DFT results

With OFR2, we obtain for Al6 Cu2 Mo1 Nb3 (No. 156) (remark: doubtful: it includes the strain energy of another functional's geometry) a mixing energy relative to Nb2CuAl3 and Mo2CuAl3 in the P63/mmc structure of -10.67 meV/atom.